First-principles data

| formula | symmetry | case | functional | remark | enthalpy of solution at saturation [eV] | volume change [Å³ per solute atom] |
|---|---|---|---|---|---|---|
| SeZr$_{3}$ | Pnma, No. 62 | Al at infinite dilution | r2SCAN | it replaces Se | 0.39 | 5.1 |
| WC-type MoP | - | Y at infinite dilution | r2SCAN | it replaces Mo | 2.82 | 12.7 |